DFT results

r2SCAN+rVV10 predicts that one N2 molecule in glassy Y2Si2O7 (remark: not checked against measurements; a learned potential made the glass; in some cells a lower path may be missing) has a median percolation barrier for permeation through 5 glass cells, each measured from the free gas of 3.22 eV, a ZPE-corrected permeation barrier (highest point on the lowest-barrier path through the glass, relative to the free gas, median of 5 cells) of 3.29 eV, a diffusion energy barrier ΔE_diff (top of the easiest pathway through the glass, with the lowest-energy site as zero), median value for 5 cells of 2.74 eV and a ZPE-corrected diffusion barrier (highest point on the lowest-barrier path through the glass, relative to the most stable site, median of 5 cells) of 2.74 eV.